Computed values

formula; symmetry; system; method; remark; result
cubic Y2O3; -; Ni_Y, charge -2, spin 1/2, on the Y site with 6 O at a mean 2.28 Å, about C1 symmetry, nucleus: O with 3 Y at 2.16 to 2.22 Å, 2.95 Å from the atom with the most spin; HSE; -; "principal component of A(¹⁷O) with the smallest absolute value -2.57 MHz; ¹⁷O HFC principal value Aii (second largest in magnitude) -2.68 MHz; oxygen-17 hyperfine interaction tensor eigenvalue farthest from zero -8.61 MHz; core spin-polarisation contribution to A_iso(¹⁷O) 1.35 MHz"
clean Si(001)-2×1; -; band of the rock of SiH3 bonded to Si (one mode per cell) at the reacting site after the step Si2H6(g) → Si2H5* + H* (at the two atoms of one dimer (bare Si and bare C)), 2.4 nm² cell; rev-vdW-DF2; "not checked against measurements; the product may have lower forms"; IR intensity per cell with the field normal to the surface 6.9 km/mol
fluorinated monoclinic ZrO2(-111) surface at a F coverage of 18.0 nm⁻²; -; ligand transfer F* + HBr → Br* + HF, which hands Br to a top Zr atom (originally bonded to 5 F and 3 O), 1.33 nm² cell; HSE06-D3(BJ)//r2SCAN+rVV10; "not checked against measurements; the starting site has a lower form; the surface is metastable, as it has a lower form"; most strongly bound state energy found, relative to the isolated reactants -0.60 eV
quartz (SiO2); P3221; S_O, charge +1, C1 symmetry; RPBE at r2SCAN's lattice; -; average distance between the defect S atom and 2 neighboring Si atoms 2.168 Å
clean h-La2O3(0001) surface; -; "surface O atom (bonded to 2 La, and to C of the adsorbate; 1.6 Å above the adsorbate-free surface's top heavy atom) beside reacted hexafluorobutadiene (split into 3 × F (on La) and C4F3 (on La and O)), coverage 0.83 per nm²"; r2SCAN on r2SCAN+rVV10 geometries; "other products may be lower; a little less sure, as it converged slowly"; atoms-in-molecules (AIM) charge on O with the core vacancy present and its charge counted -0.73 e
a free-standing (101) film of 6 cation layers cut from tetragonal (P42/nmc) HfO2; -; indexed on a 3.6 × 3.6 × 5.2 Å cell, with 2 H2O taken up on each face, doped with 2 Gd for Hf and 1 O vacancy per 45 Å² cell, dopants in the outermost cation layer at the face with the lower vacuum level before doping; r2SCAN+rVV10; "not checked against measurements; includes the doped film's leaving its phase"; "site-averaged gadolinium effective coordination number 6.65; average Gd bond length 2.321 Å; mean Gd Bader charge 2.13 e; min. Gd–Gd pair distance 3.56 Å; d_min(Gd–V_O) 2.03 Å; mean bond-vector change far from the dopant atoms 0.22 Å"
alpha-quartz GeO2; P3121; Si on Ge's site next to Y on Ge's site, charge -1, atom: Y with 4 O at 2.10 to 2.12 Å, part of the defect; PBEsol ΔSCF on r2SCAN geometries; such values missed their lab check, which had only other elements; Y 3d binding energy minus that of yttrium substituting for germanium in charge state -1 0.02 eV
hydrogen interstitial (H_i) in amorphous Sn-Zn oxide with Sn:Zn = 1:1; -; -; HSE06 + transition-state theory with r2SCAN prefactors; "a learned potential made the glass; the activation energy is too high, to judge by measurements on In-Ga-Zn oxides"; standard deviation among samples of the activation energy of the defect diffusivity D, charge +1, 100 to 400 °C 0.14 eV
an extra Ni atom in amorphous Zr2Al2O7; -; charge -1, mean over cells' lowest sites; r²SCAN; "this method missed its lab check; a learned potential made the glass; charge or spin leaves the guest in some cells"; shortest interatomic distance from Ni 1.98 Å
Ag at the coincidence interface of Mo(110) with bcc Ta(110); -; one solute atom per 0.63 nm², matched at 9:8 surface cells, rotated by 19.5°, Ta strained by 1.1% and 1.1%; RPBE; "not checked against measurements; an idealized interface, with no sites tried inside the Ta; an atom of the conductor has entered the other material"; E_seg at the most favorable segregation site, relative to a substitutional site in bulk Mo (negative if bound) -0.53 eV
beta-Ga2O3; C2/m; Br_O, charge +2, spin 1/2, on the O site with 3 Ga at a mean 1.91 Å, about C1 symmetry, nucleus: Br with 3 Ga at 2.48 to 2.64 Å and 2 O at 2.51 to 2.81 Å, part of the defect, 2.51 Å from the atom with the most spin; r2SCAN on HSE06 geometries; this charge is never the stable one; "CQ(⁷⁹Br) 191 MHz; net spin within the atom's Voronoi cell 0.252 electrons"
orthorhombic hafnium oxide (HfO2); Pca21; Ti_Hf–Si_Hf complex, charge -3, spin 3/2, about C1 symmetry, nucleus: O with 1 Si at 1.67 Å, 1 Hf at 2.11 Å and 1 Ti at 2.20 Å, 2.2 Å from the atom with the most spin; r2SCAN on HSE06 geometries; "a state with opposed spins is lower; the ground state is unsure; the electron may be partly the host's own"; net spin within the atom's Voronoi cell 0.085 electrons